Tersoff (force field) run on Si7C (P-43m), -1.6% biaxial strain in the (111) plane finished: volume = 16.6 Å³ per atom
DFT (r2SCAN) run on Si5GeN8 (Pm), +3% biaxial strain in the (001) plane finished: volume = 11.1 Å³ per atom
PET-OMAD-S (machine-learned potential) run on wolframite-type ScNbO4 (P2/c), -1% biaxial strain in the (001) plane finished: volume = 11.4 Å³ per atom
DFT (PBEsol) run on ZrSn3Te8 (#166) finished: volume = 30.9 Å³ per atom